Calculated properties

intermetallic ZrHf$_2$W (#123); DFT (PBEsol) (remark: without LO-TO splitting); top optical phonon 155 cm⁻¹
hafnium titanium oxide Hf$_2$Ti$_2$O (#164); DFT (r2SCAN); volume 16.4 Å³ per atom
V3Co6ZnGa2 (Immm); DFT (r2SCAN); volume 11.6 Å³ per atom
Mg$_2$Cd$_2$STe$_3$ (#8), (001) biaxial strain, ε$_∥$ = -3.6%, ε$_⊥$ = 0; DD-r2SCANH; calculated band gap 2.69 eV
intermetallic HfAuIn (#216); TPSSh; calculated band gap 0.61 eV
ZnIn$_3$AsSe$_4$ (#1); DFT (PBEsol) (remark: doubtful); static permittivity 12.6
intermetallic Zr$_2$PdAl$_3$ (#166), uniaxial [1-100] strain of -1.5%; PET-OMat-S (machine-learned potential); energy relative to the unstrained cell 2.380 meV/atom; uniaxial stress, positive in tension -2.894 GPa
intermetallic InAl$_5$ (#47); WC; volume 17.9 Å³ per atom
In$_2$Br$_4$ICl (#8); r2SCAN+rVV10; energy of formation -1.22 eV per atom
Cd$_3$Be$_2$S$_4$Se (#160); DFT (r2SCAN); energy of formation -0.81 eV per atom
pyrochlore Lu2V2O7 (Fd-3m), +1.2% uniaxial strain along [110]; MACE-MPA-0 (machine-learned potential); energy relative to the unstrained cell 1.072 meV/atom; uniaxial stress, positive in tension 2.543 GPa
CuAu-I-type Ga$_2$AsSb; DFT (LDA); energy of formation -0.19 eV per atom
CdMnCr4Se8 (F-43m); DFT (PBEsol); volume 21.2 Å³ per atom
zirconium arsenide Zr$_2$As (#139), uniaxial ε_[001] = +2%, ε$_⊥$ = 0; hybrid DFT (HSE06); calculated band gap 0.00 eV
titanium carbide TiC (#187); MACE-MPA-0 (machine-learned potential) (remark: without LO-TO splitting); top optical phonon 400 cm⁻¹
rubidium iridium arsenide RbIr$_2$As$_2$ (#139); DFT (r2SCAN); density of states within about 0.4 eV of the Fermi level 0.275 states/eV per atom
SrCoO$_6$Br (#149), uniaxial ε_[0001] = +1%, ε$_⊥$ = 0; HSE06+BSE; binding energy of the lowest direct exciton 1.069 eV; energy of the lowest bright exciton 2.136 eV
Ba$_2$Co$_2$RhAuB$_4$ (#21); DFT (r2SCAN) (remark: without LO-TO splitting); top optical phonon 715 cm⁻¹
intermetallic CsCdBi (#129), [100]–[001] shear strain: +1.8%; hybrid DFT (HSE06); density of states within about 0.2 eV of the Fermi level 0.066 states/eV per atom; energy relative to the unstrained cell 0.220 meV/atom; shear stress 0.104 GPa
Ba$_2$MnZn$_2$As$_2$O$_2$ (#139); r2SCAN+rVV10; net moment 0.54 μB per atom
thallium niobium oxide TlNbO$_3$ (#160); DFT (PBEsol); static permittivity 35.9
SnSi4 (I-4m2); DFT (r2SCAN); density 3.374 g/cm³; mean distance to the nearest neighbour 2.422 Å; lattice constant a 3.996 Å; lattice constant c 28.49 Å; mean distance from the Sn site to its 4 nearest neighbours 2.555 Å
scandium indium nitride ScInN$_2$ (#160), uniaxial ε_[0001] = +1.5%, ε$_⊥$ = 0; r2SCANh; calculated smallest direct gap 2.205 eV
WC-type HfS (#187), (11-20)-plane biaxial strain: -1.2%; BLYP; density of states within about 0.2 eV of the Fermi level 0.077 states/eV per atom; energy relative to the unstrained cell 3.989 meV/atom; mean in-plane stress, positive in tension -3.018 GPa